First-principles data

* Ge5Te4Se (C2/m), (11-1) surface, ending in half a plane of Se over Ge, from the bulk band edges: r²SCAN+rVV10 E_vac − E_VBM 4.31 eV
* silver tantalate (AgTaO3) (#167), point defect F_{O}: HSE06 (remark: further charges may be stable) donor level (+/0) above Ev 3.37 eV, donor level (+/0) below Ec 0.00 eV
* cubic yttrium oxyfluoride(110) (#216), terminated by YOF over YOF, from the bulk band edges: r2SCAN E_vac − E_VBM 5.85 eV
* La3Ni2P2N3 (I4/mmm): r2SCAN E_f -1.36 eV per atom
* brannerite-type zinc metavanadate, point defect H_{i}: r²SCAN with HSE06 band edges zero-phonon transition energy for hole capture by the q = 0 defect 2.43 eV, lattice relaxation energy for hole capture by the 0 charge state 0.67 eV, peak photon energy emitted if hole capture by the 0 charge state is radiative 1.76 eV, 300 K emission peak width (FWHM) for capture of a VBM hole by the 0 charge state 0.58 eV
* ScHf2NiIr2Al3 (Amm2), (010) surface, ending in Al over Ir and, on the other side, ending in ScNiAl over Al: r2SCAN average surface energy 2.07 J/m², mean tensile surface stress averaged over in-plane directions 1.2 N/m
* trigonal lithium niobate, point defect Na_{Li}: r²SCAN with HSE06 band edges number of unpaired electrons in the +4 charge state 0.00, number of unpaired electrons in the +3 charge state 1, number of unpaired electrons in the +2 charge state 0.00, number of unpaired electrons in the 0 charge state 0.00
* Sc2Pt4GaAl (P-3m1), (10-11) surface, ending in Sc over Pt: r2SCAN vacuum work function 3.62 eV
* CoEr3Si3(20-1) (#12), terminated by Er over Er2Si: r2SCAN azimuthally averaged tensile surface stress 1.1 N/m
* HfO2, O migration by the vacancy mechanism, monoclinic, charge +2: RPA+ on r²SCAN's orbitals (remark: not checked against measurements) single-hop diffusion barrier at the second-shortest hop distance of 2.57 Å 1.04 eV
* AsCu3S4 (#215), La in dilute solid solution: r2SCAN (remark: it replaces As; with a chemical potential of -0.7 eV for the replaced atom) enthalpy of dissolution of the solute from its elemental form -5.15 eV
* BiTi (#129): r²SCAN+rVV10 atomic volume 24.2 Å3/atom
* SSb2Te2(01-111) (#166), terminated by Te over Sb, from the bulk band edges: HSE06 E_vac − E_VBM 4.61 eV
* TiO(SO4) (Pnma), (100) surface, ending in O over S: r2SCAN γ_surf 0.55 J/m²
* AsFHg2O4 (#15), point defect N_{O}, site (0.2, 0.34, 0.68), multiplicity 8, Wyckoff letter f: r²SCAN with HSE06 band edges acceptor level (0/-) above Ev 1.45 eV, acceptor level (0/-) below Ec 0.76 eV
* Cr3Pt (Pm-3n), (111) surface, ending in half a plane of Pt over 3 Cr: r2SCAN vacuum work function 4.07 eV